Calculations on an As-on-Ge substitution (5-fold site) in monoclinic La3Pd4Ge4 (C2/m) (1 out of 12) with r2SCAN-L (remark: doubtful: it includes the strain energy of another functional's geometry) yield a substitution energy of -0.41 eV. With HSE06, we obtain for a (10-10)-oriented film of Sr2Zn6Ga3 (approximately 13 Å thick, indexed in the unit cell of the ordered structure) a work function of 3.28 eV. Calculations on a Ga-on-Si substitution (site 4 of 7) in orthorhombic ordered Sn0.1Ge0.2Si0.7 (Imm2) (1 out of 35) with optPBE-vdW (remark: doubtful: it includes the strain energy of another functional's geometry) yield a substitution energy of 0.21 eV. With r2SCAN+D3(BJ), we obtain for the (100) surface of MgTiO3 (P-1) (10.0 Å film) a surface energy of 1.03 J/m². With HSEsol, we obtain for the (010) surface of Li2TiO3 (C2/c) (8.6 Å film) a calculated smallest direct gap of 3.701 eV. With r2SCAN+rVV10, we obtain for SrCuNiP2 (I-4m2) a density of states within about 0.4 eV of the Fermi level of 0.309 states/eV per atom. Calculations on monoclinic ordered Sc0.875Ga0.125N (C2/m) with HISS yield a calculated widest gap near the Fermi level of 1.824 eV and a calculated gap between filled and empty levels of 1.824 eV. Calculations on the (101) surface plane of tetragonal ordered CoGa0.8Al0.2 (P4/mmm) (5.6 Å slab) with HSE06 yield a density of states within about 0.2 eV of the Fermi level of 0.228 states/eV per atom, a spin polarisation near the Fermi level of 1.57 % and a largest spin moment on one atom of 1.820 μB. Calculations on the (101) surface of Y3ScAg2 (P4/mmm) (13.6 Å film) with PET-OMat-S (machine-learned potential) yield a surface energy of 0.98 J/m². With HSE06, we obtain for an Au-on-Sn substitution in L12 Pd3Sn (Pm-3m) (12.5% Au-doped) (remark: doubtful) a net spin moment of the cell of 0.500 μB and a largest spin moment on one atom of 0.047 μB. With PBE0, we obtain for triclinic CaMgP2Te3Se3 (P1) a calculated band gap of 2.95 eV. With r2SCAN, we obtain for In7GaP8 (Fmm2) a calculated widest gap near the Fermi level of 1.128 eV and a calculated gap between filled and empty levels of 1.128 eV.